DFT results

Crystal  Space group  System  Method  Remark  Result
amorphous Ga-Sn-O (Ga:Sn = 1:1)  -  -  HSE06  a learned potential made the glass; not checked against measurements  Ga contribution to the valence band maximum 3 %; Sn contribution to the valence band maximum 2 %; O contribution to the valence band maximum 96 %
BCl2NH2 + NH3 → BCl(NH2)2 + HCl protolysis transition state in the gas phase  -  singlet path  ωB97X-D3(BJ)  -  interatomic distance R(B-Cl) of the cleaving bond 2.64 Å; B-Cl Mayer bond order (breaking bond) 0.40; interatomic distance R(H-N) of the cleaving bond 1.10 Å; H-N Mayer bond order (breaking bond) 0.71; r(B–N) for the bond being formed 1.55 Å; forming-bond B-N Mayer BO 0.97
interface model of orthorhombic Hf0.5Zr0.5O2(100) on a-SiO2  -  Zr atom (bonded to 1 H at 2.05 Å and 6 O at 2.05 to 2.42 Å; bonded to the added H; 1.4 Å into the orthorhombic Hf0.5Zr0.5O2 from the interface) at an O vacancy with added H (charge +1; 0.4 Å into the orthorhombic Hf0.5Zr0.5O2 from the interface) in a stack  PBEsol ΔSCF on HSE06 geometries  atoms' shifts narrowly missed their lab check; one small model of the interface; the alloy is an ordered stand-in; includes a wider rearrangement of the stack  ΔEB(Zr 3d) relative to the same atom in the defect-free system 0.26 eV; Zr 3d initial-state shift referenced to the same atom without the defect 0.38 eV; final-state component of the Zr 3d CLS vs. the same atom in the defect-free cell -0.12 eV
ruthenium segregated at the Mo(110)∥Si-terminated 3C-SiC(111) coincidence interface  -  one solute atom per 0.84 nm², matched at 6:5 surface cells, rotated by 19.5°, SiC strained by 2.3% and 0.2%  PBEsol  the same calculation in r2SCAN missed its lab check; an idealized interface, with no sites tried inside the SiC  Rice-Wang change in work of separation per solute atom, solute on the Mo fracture surface (negative if embrittling) -0.16 eV
the reaction 7 [Al(CH3)2Cl]2(g) + ZrI4(g) → ZrAl3(s) + 4 Al(CH3)2I(g) + 7 Al(CH3)Cl2(g) + 13 CH3(g)  -  -  RPBE//rev-vdW-DF2  this method missed its lab check, putting depositions too far uphill  ΔE_rxn (electronic) 28.46 eV; free energy of reaction, ΔGr, at 200 °C and a partial pressure of 1 bar for each gas 14.96 eV; free energy of reaction, ΔGr, at 300 °C and a partial pressure of 1 bar for each gas 12.49 eV; free energy of reaction, ΔGr, at 400 °C and a partial pressure of 1 bar for each gas 10.06 eV
a-In–Ga–Zn–O with cation ratio In:Ga:Zn = 2:3:1  -  O atom (bonded to 3 Ga; to 3 Ga and 1 Zn without the defect; 2.47 Å from the defect) at an O vacancy holding one H (charge -1; as H on metal; the missing O was bonded to 3 In and 1 Ga; nearest metals Ga at 2.0 Å, In at 2.3 Å, In at 2.3 Å, In at 2.4 Å and Ga at 2.8 Å)  HSE06 on r2SCAN geometries  such values missed their lab check; a learned potential made the glass; it may ionize in a larger cell; metals trap two of the electrons, and in HSE06 such forms are almost never as stable as charge +1; includes a lasting rearrangement of the glass  C_Q (e²qQ/h) of ¹⁷O 4.65 MHz
Hf0.5Zr0.5O2 in the polar orthorhombic Pca2_1 phase  -  (011) film at +1% biaxial strain, one quasi-random Hf16Zr16O64 cell, uniform polarization reversal through the tetragonal structure  r2SCAN  not checked against measurements  energy barrier for polarization reversal 63.1 meV per formula unit; switched charge density along c divided by two (Ps) 49.0 μC/cm²
bare monoclinic HfO2(-111)  -  one impact of a neutral 25 eV Br atom, incident along the normal, aimed at a point 0.1 Å from the highest Hf atom, on a line that passes 1.69 Å from O at the top and 0.10 Å from Hf 0.9 Å below the top, slab at 0 K, depths below the host's highest atom, negative above it  r2SCAN molecular dynamics  one trajectory, not a mean  projectile depth at 53.3 fs -0.79 Å; projectile depth at 72.8 fs -1.41 Å; projectile depth at 92.2 fs -2.02 Å; projectile depth at 113.1 fs -2.67 Å; projectile depth at 134.4 fs -3.30 Å
nickel monoaluminide  Pm-3m, #221  randomly distributed Rh_Ni substitutional defects, 2.8 per 100 lattice sites, or 6% of the Ni sites  r2SCAN on PBEsol geometries  -  density of states at the Fermi level 0.41 states/(eV atom)
pristine (110) facet of Cu  -  ordered monolayer of the phosphonic acid C8H19O3P (R-PO(OH)2 → RPO3H* + ½ H2, R = octyl), 3.19 molecules per nm², 2 per cell  BEEF-vdW on rev-vdW-DF2 geometries  not checked against measurements  bare-substrate work function 4.65 eV
a-In–Ga–Zn–O with cation ratio In:Ga:Zn = 2:1:2  -  Zn atom (bonded to 4 O; 2.77 Å from the defect) at an O vacancy holding two H (charge +2; as one H on metal and a hydroxyl; the missing O was bonded to 2 In and 1 Zn; nearest metals In at 1.8 Å, Zn at 2.5 Å, Zn at 2.7 Å, In at 2.8 Å and Zn at 3.2 Å)  r2SCAN  such values missed their lab check; a learned potential made the glass; the structure isn't a minimum in HSE06; includes a lasting rearrangement of the glass  electric quadrupole interaction constant C_Q(⁶⁷Zn) -22.4 MHz; asymmetry ηQ of the quadrupole coupling tensor 0.55
monoclinic zirconium oxide  -  N–N defect pair (N_O–N_O), charge -1, spin 1/2, on the O site with 4 Zr at a mean 2.21 Å and the O site with 4 Zr at a mean 2.21 Å, about Ci symmetry, nucleus: Zr with 6 O at 2.05 to 2.30 Å and 1 N at 2.18 Å, 2.18 Å from the atom with the most spin, mean of 2 alike  PBEsol on HSE06 geometries  this charge is never the stable one  quadrupolar coupling constant of ⁹¹Zr -21.8 MHz; spin density integrated over the atom's Voronoi cell 0.012 electrons
bare W(110)  -  ordered monolayer of the thiol C6HF5S (R-SH → RS* + ½ H2, R = pentafluorophenyl), 2.83 molecules per nm², 1 per cell  r2SCAN+rVV10 on rev-vdW-DF2 geometries  not checked against measurements  bare-substrate work function 5.02 eV
amorphous Ga-Zn-O with Ga:Zn = 5:1  -  O atom (bonded to 3 Ga; 2.25 Å from the defect) at an O vacancy (charge 0; the missing O was bonded to 3 Ga; nearest metals Ga at 1.6 Å, Ga at 1.7 Å, Ga at 2.3 Å, Ga at 3.2 Å and Ga at 3.3 Å)  r2SCAN  not checked against measurements; a learned potential made the glass; includes a lasting rearrangement of the glass; with the core hole its sign may differ  O 1s binding energy shift without final-state effects, relative to the O average in the defect-free film 0.22 eV; initial-state O 1s core-level binding energy shift relative to the same atom in the defect-free structure 0.10 eV
lone Sn ad-atom directly on AlN(10-10), with no layer in between  -  -  r2SCAN+rVV10  this method missed its lab check on barriers; assumes that the spin changes freely along the path  adatom migration barrier for hopping in the most favourable direction 0.272 eV; hopping diffusion barrier E_hop along the next-easiest direction after the easiest 1.401 eV
β-Si3N4(0001) surface with 6.0 NH2/nm² and 6.0 NH/nm²  -  reaction N-H* + SiHCl3 → N-SiHCl2* + HCl (first ligand exchange), 1.50 nm² cell  transition-state theory on r2SCAN+rVV10  this method missed its lab check on barriers; a lower path may exist  log10 of the rate coefficient in s⁻¹ for crossing the barrier out of the adsorbed state at 300 °C 9.4; log10 of the rate coefficient in s⁻¹ for crossing the barrier out of the adsorbed state at 400 °C 9.8
amorphous InGaZnO4 quenched at 3 K/ps  -  O atom (neighbours Ga at 1.93 Å (which has 5 O), Ga at 1.99 Å (5 O), In at 2.26 Å (6 O), In at 2.27 Å (6 O); 1.67 Å from the defect) at an O vacancy (charge +2; the missing O was bonded to 3 Ga; nearest metals Ga at 1.6 Å, Ga at 2.1 Å, Ga at 2.7 Å, Ga at 2.7 Å and In at 3.2 Å)  r2SCAN with half a core hole  such values missed their lab check; a learned potential made the glass; includes a lasting rearrangement of the glass  O K-edge onset energy relative to that of the same atom in the defect-free cell 0.38 eV; shift in the center of gravity of the O K-edge absorption relative to the same atom without the defect 0.16 eV
Ruddlesden-Popper-type Sr4Ti3O10 with tin substituting for 2 of the titanium atoms in 2 formula units  -  lowest arrangement found, stress-free, space group Cmce, the ideal Ruddlesden-Popper cell's axes a ≤ b  r2SCAN+rVV10  not checked against measurements; the Ruddlesden-Popper cell can't hold tilts that may lower it; functionals give different space groups  unit cell parameter a 3.923 Å; b 3.923 Å; c-axis lattice constant 28.510 Å; formula unit volume Vfu 219.40 Å^3; average M–X–M angle between connected octahedra 172.0 degrees
gaseous MnCp(CO)2(N2)  -  name: dicarbonyl(cyclopentadienyl)(dinitrogen)manganese  ωB97M-V//ωB97X-D3(BJ)  -  weight of Mn-centered 3d orbitals in the vertical-ionization hole orbital 74 %; weight of C-centered 2p orbitals in the vertical-ionization hole orbital 12 %; weight of N-centered 2p orbitals in the vertical-ionization hole orbital 7 %; weight of O-centered 2p orbitals in the vertical-ionization hole orbital 5 %; √⟨r²⟩ of the orbital emptied upon vertical ionization 1.5 Å
α-cristobalite SiO2(101) with 4.9 single silanols per nm²  -  reaction O-Sn(iPr)(NMe2)2* + NH3 → O-Sn(iPr)(NH2)(NMe2)* + HNMe2 (co-reactant's ligand exchange; following O-H* + Sn(iPr)(NMe2)3 → O-Sn(iPr)(NMe2)2* + HNMe2; the grafted Sn is bonded to one O of the surface), 1.63 nm² cell  r2SCAN+rVV10  the saddle covers only part of the step; charges from the smooth valence density  q_Bader(reacting O) at the TS -1.51 e; q_Bader(reacting Sn) at the TS 1.99 e
reaction MoH* + H* → Mo* + H2* on Mo/Si-terminated tetragonal MoSi2(110)  -  -  optB88-vdW//rev-vdW-DF2  the same calculation in rev-vdW-DF2 missed its lab check  ETS − EIS, with the reactants adsorbed separately as the initial state 0.43 eV
the aqueous cleavage of the Ge-Si bond of Ge(OH)F2-SiH3 (a cluster model of SiGe) by HF2⁻  -  3 further explicit waters, etchant at 1 mol/L, associative path  ωB97M-V/C-PCM//B3LYP-D4  this method missed its lab check; ωB97M-V's barriers for Ge and SiGe are far above those from measured etch rates  Gibbs free energy barrier at 25 °C (largest rise from the reactants or any preceding minimum, including off-path minima) 150.1 kJ/mol; lg(k/s⁻¹) per bond from Eyring theory at 25 °C and c(etchant) = 1 mol/L -13.5
Pt in place of one Si atom in the top plane of the Si/Ti-terminated Ti5Si3(0001) surface  -  -  rev-vdW-DF2  this method missed its lab check on pure metals  substitution energy of Pt for Si relative to bulk Pt and bulk Si 0.22 eV; ΔE_seg (this site minus the equivalent site at 5.1 Å depth) -0.24 eV
amorphous In-Ga-Zn oxide (In:Ga:Zn = 2:1:1)  -  O atom (bonded to 2 In and 2 Zn; 3.74 Å from the defect) at an O vacancy holding one H (charge +1; as H on metal; the missing O was bonded to 3 In; nearest metals In at 1.9 Å, In at 2.1 Å, In at 2.3 Å, In at 3.1 Å and Ga at 3.3 Å)  HSE06 on r2SCAN geometries  such values missed their lab check; a learned potential made the glass  C_Q (e²qQ/h) of ¹⁷O 1.55 MHz
clean MgO(100) slab  -  C atom (bonded to 3 F and C; C-F 1.33 to 1.37 Å, C-C 1.53 Å) of intact adsorbed hexafluoroacetylacetone (enol), coverage 0.71 per nm²  r2SCAN ΔSCF on r2SCAN+rVV10 geometries  its lab check passed, but had no case like this; at best metastable, as a reacted form is lower; a bond of the surface opens; less sure, as electrons probably drifted into a level that the hole pulls down  C 1s core ionization energy (relative to the vacuum level of the surface with no adsorbate, calibrated using one experimental peak) 296.56 eV
Si0.5Ge0.5(100)-(2×1) surface, each dimer atom capped by one Cl  -  etch step Cl2(g) → 2 Cl (together on the site's own Si), with the surface's Ge-Si (the named bond) and Si-Cl parted, and Ge-Cl formed (the first reaction of Cl2 near the Si-Ge back bond of (*Ge)(*Si)SiCl2; once the site has reacted with 1 Cl2), 1.22 nm² cell  r2SCAN+rVV10  this method missed its lab check on barriers; a higher saddle may lie on the way; another bond may react more easily; includes the strain of a crowded layer; one random arrangement of the alloy  activation energy from the adsorbed state 0.74 eV; energy of the TS referenced to the separated reactants 0.53 eV; barrier height for the reverse reaction 2.75 eV; effective activation energy Ea,eff (largest uphill climb from any state to a later one) 0.74 eV
Al2O3-covered In0.5Ga0.5As(110)  -  As atom (bonded to 2 Ga at 2.44 to 2.47 Å and 1 In at 2.63 Å; 1.6 Å from the defect's centre; 0.6 Å into the In0.5Ga0.5As from the interface) at an As dangling bond (backed by two Ga and one In) with added F (charge -2; 1.7 Å into the In0.5Ga0.5As from the interface) in a stack  HSE06 ΔSCF  atoms' shifts narrowly missed their lab check; one small model of the interface; the alloy is an ordered stand-in; the passivant doesn't stay bonded at the defect; the defect has rebonded away from its first site  ΔEB(As 3d) relative to the same atom in the defect-free system -1.47 eV
As2Se3  C2/m  Sr on As's site, on the 4i site with 3 Se neighbours at a mean 2.47 Å  r2SCAN+rVV10  -  net atomic charge of Sr from Bader analysis, defect charge state -1 1.46 e
pristine iridium (111) substrate  -  N atom (bonded to 2 C and Ta, and to Ir of the surface; one of 2 alike) of intact adsorbed Ta(NtBu)(NEt2)3, coverage 0.63 per nm²  r2SCAN on r2SCAN+rVV10 geometries  -  ground-state Bader charge of N -1.11 e; atoms-in-molecules (AIM) charge on N with the core vacancy present and its charge counted -1.14 e; number of electrons gained by the adsorbate on core-hole formation from Bader analysis, which overestimates the charge transfer 0.71
rutile titania  -  Re incorporated on the Ti sublattice, charge 0, spin 3/2, about D2h symmetry, nucleus: O with 3 Ti at 1.94 to 1.99 Å, 5.45 Å from the atom with the most spin, mean of 4 alike  HSE06  -  ¹⁷O A_iso -0.49 MHz; ¹⁷O anisotropic HFCC A_aniso (A∥ = A_iso + 2A_aniso) -0.05 MHz; nuclear quadrupole coupling constant of ¹⁷O 1.64 MHz; asymmetry of the EFG tensor 0.85; spin density integrated over the atom's Voronoi cell 0.000 electrons; Np↑ − Np↓ in the atom's PAW sphere -0.001 electrons
sapphire (aluminium oxide)  -  C–Si defect pair (C_O–Si_Al), charge 0, spin 1/2, about C1 symmetry, nucleus: Al with 5 O at 1.86 to 2.04 Å and 1 C at 2.00 Å, 2.0 Å from the atom with the most spin  DD-PBE0 on HSE06 geometries  -  ²⁷Al CQ -11.2 MHz; spin density integrated over the atom's Voronoi cell 0.024 electrons
GaN(0001) surface with Cl at three-quarter coverage with respect to the top Ga layer  -  one impact of a neutral 15 eV Ar atom, incident along the normal, aimed at a point 0.1 Å from the highest atom, which is Cl, on a line that passes 0.13 Å from Cl 2.1 Å above the top and 0.40 Å from Ga at the top, slab at 0 K  r2SCAN molecular dynamics  not checked against measurements; one trajectory, not a mean  angle between the outgoing direction of the reflected Ar and the surface normal 24 degrees; change in flight direction of the Ar projectile on reflection 156 degrees